Within HSE06, neutral antisite scandium on the bismuth sublattice (site 2 of 2) in Bi$_{2}$ScNaO$_{6}$ (No. 146) (supercell size: 30 atoms, reference: pure elements) is found to have a formation energy of -6.27 eV. Within SCAN+rVV10, a neutral vacancy on the selenium sublattice (site 2 of 4) in Zn$_{5}$Hg$_{3}$S$_{4}$Se$_{4}$ (No. 6) (supercell size: 32 atoms, reference: pure elements) (remark: doubtful: it includes the strain energy of another functional's geometry) is found to have a formation energy of 1.82 eV. A neutral vacancy on the palladium sublattice in InPd$_{2}$Hf (No. 123) (supercell size: 32 atoms, reference: pure elements) was studied in HSE06 (remark: doubtful: it includes the strain energy of another functional's geometry), where its formation energy equals 2.11 eV. A neutral vacancy on the phosphorus sublattice (site 3 of 4) in Ga$_{6}$InP$_{7}$ (No. 1) (supercell size: 28 atoms, reference: pure elements) was studied in PET-OMat-S (machine-learned potential), where its formation energy equals 3.15 eV. Within MACE-MPA-0 (machine-learned potential), a neutral vacancy on the palladium sublattice in Ga$_{2}$AuPdSr (No. 67) (supercell size: 30 atoms, reference: pure elements) is found to have a formation energy of 1.46 eV. Neutral antisite indium on the aluminum sublattice (site 3 of 4) in Al$_{4}$InP$_{4}$As (No. 44) (supercell size: 30 atoms, reference: pure elements) was studied in HSE06 (remark: doubtful: it includes the strain energy of another functional's geometry), where its formation energy equals 0.80 eV. Within r2SCAN, a neutral V-on-Co antisite in V2MoCo (Fm-3m) (32-atom cell, from the pure elements) is found to have a formation energy of -0.17 eV. Within HSE06, a neutral vacancy on the oxygen sublattice (site 5 of 5) in NbTaO$_{5}$ (No. 9) (supercell size: 28 atoms, reference: pure elements) is found to have a formation energy of 4.68 eV. A neutral vacancy on the iridium sublattice (site 3 of 3) in Ir$_{7}$Mn (No. 139) (32-site supercell, μ_Ir at the Ir-rich limit) was studied in PBEsol, where its formation energy equals 2.10 eV. Within vdW-DF3-opt2, a neutral Si interstitial in Ca3Cu4Si2 (C2/m) (27-atom cell, from the pure elements) (remark: doubtful: it includes the strain energy of another functional's geometry) is found to have a formation energy of -0.04 eV. Neutral antisite zinc on the mercury sublattice (site 1 of 2) in Zn$_{3}$HgS$_{4}$ (No. 160) (supercell size: 48 atoms, reference: pure elements) was studied in LDA (remark: doubtful: it includes the strain energy of another functional's geometry), where its formation energy equals -1.01 eV. Within r2SCAN, a neutral V vacancy in MgVCo2 (P4/mmm) (32-atom cell, from the pure elements) (remark: doubtful) is found to have a formation energy of 3.86 eV.